Calculated properties

- Sb8Te5S7 (space group Pm, #6): HSE06@PBE calculated electronic band gap 0.7 eV
- MgZnBr4 (space group P2/m), sheet, 2 layers: PBE+D3(BJ) electron affinity χ 3.7 eV
- Pb2ZrTiO6 (space group Pmm2), neutral Pb vacancy, 30-atom cell: HSEsol (remark: doubtful) calculated largest energy gap near the Fermi level 2.095 eV
- B2 CoFe (space group Pm-3m), (110) surface, 4.0 Å film: LDA workfunction 4.9 eV
- SnSi3 (space group P3m1, #156), (11-20) surface plane, 8.0 Å film with H-terminated surfaces: PBE electron affinity χ 3.2 eV
- Ga2AsBi (space group R3m), (11-20) surface, 8.5 Å film: PBEsol ionization potential 4.5 eV
- CdZnTe2 (space group I-42d), (110) surface, 4.5 Å film: PBE+D3(BJ) surface energy γ 0.3 J m-2
- β-MnB, (001) surface plane, 4.1-Å-thick slab: PBE (remark: doubtful) mean distance to the closest neighbouring atom 1.880 Å, slab thickness between the outermost nuclei 2.952 Å, closest atom–atom distance 1.655 Å
- anti-Ruddlesden-Popper Ca4P2O, (100) surface plane, 11.3-Å-thick slab: PBE+D3(BJ) electron affinity χ 2.6 eV
- Ag2CuAl (space group Cm), (010) surface, 4.4 Å film: PET-OMat-S (machine-learned potential) surface energy γ 1.2 J m-2
- TaSiC2 (space group P3m1, #156), neutral antisite C on the Si sublattice, 36-site supercell, all Δμ = 0 relative to the elemental phases: PBE E_f 4.0 eV
- AgBa2Sb (space group Fm-3m, #225), (110) surface plane, 11.6-Å-thick slab: PBE0@PBE calculated electronic band gap 1.0 eV
- Cu3Ni (space group Pmmm, #47), (110) surface plane, 6.2-Å-thick slab: MEAM (force field) surface energy γ 1.2 J m-2
- BaSeS3 (space group P2_1/m, #11), (001) surface plane, 6.8-Å-thick slab: r2SCAN+D3(BJ) (remark: doubtful: it includes the strain energy of another functional's geometry) surface energy γ 0.3 J m-2
- SnGeSi2O8 (space group P-1, #2): PBEsol ε_s 14
- Hf2CN (space group Pmmn, #59), (010) surface plane, 4.5-Å-thick slab: PBEsol calculated electronic band gap 0.0 eV
- ZnMg4CdSe6 (space group P3m1, #156): LDA reciprocal of the direction-averaged inverse hole effective mass 0.441 m_0, G_Hill 16.45 GPa, Hill-averaged Young's modulus 44.81 GPa, elastic stiffness c11 77.40 GPa, elastic stiffness c12 45.03 GPa, elastic stiffness c13 39.10 GPa
- Co4GeSi3 (space group R3, #146), neutral Ge vacancy, 32-site supercell, all Δμ = 0 relative to the elemental phases: MACE-MPA-0+D3(BJ) (machine-learned potential) E_f 1.7 eV
- SnSiGe2 (space group P31m, #157): GFN1-xTB (tight binding) cell volume per atom 26 Å^3/atom
- PtCoSi2 (space group P2_1, #4), (001) surface plane, 9.4-Å-thick slab: PBEsol mean distance to the closest neighbouring atom 2.336 Å, slab thickness between the outermost nuclei 8.403 Å, closest atom–atom distance 2.268 Å
- TiZr3Ge4Si4 (space group C222, #21): LDA (remark: doubtful: it includes the strain energy of another functional's geometry) E_form -0.6 eV/atom
- KHS (space group P21/m), (010) surface, 4.9 Å film: PBE calculated electronic band gap 3.1 eV
- rutile VO2 (space group P4_2/mnm, #136), (001) surface plane, 4.2-Å-thick slab: revPBE (remark: doubtful: it includes the strain energy of another functional's geometry) surface energy γ 1.4 J m-2
- ZnGeBr6 (space group R3, #146), 2D slab, 2 monolayers: PBEsol+D3 energy of cleavage 0.3 J m-2
- GeSi3 (space group P2/m, #10), (100) surface plane, 19.2 Å film with H-terminated surfaces: HSE06@PBE calculated electronic band gap 1.3 eV
- alpha-MgH2 (space group P42/mnm), (100) surface, 6.8 Å film: PET-MAD-S 1.6+D3(BJ) (machine-learned potential) surface energy γ 0.8 J m-2
- zinc-blende SiGe (space group F-43m, #216): r2SCAN calculated lowest direct bandgap 2.215 eV
- CsO3Cl (space group Pmn2_1, #31), (100) surface plane, 16.4-Å-thick slab: PBE electron affinity χ 1.1 eV
- Al2NiCu5 (space group Pn-3m, #224): PBE density of electronic states g(E) within roughly 0.4 eV on either side of the Fermi level 0.376 states/eV per atom
- Bi2Sb2S3Te2Se (space group Cm, #8), 2D slab, 2 monolayers: HSE06@PBE calculated lowest direct bandgap 0.846 eV
- stishovite (SiO2) (space group P42/mnm), (001) surface, 8.0 Å film: r2SCAN mean distance to the closest neighbouring atom 1.687 Å, slab thickness between the outermost nuclei 6.927 Å, closest atom–atom distance 1.652 Å
- Sn6Ge3PbSi2 (space group C2): PBE cell volume per atom 31 Å^3/atom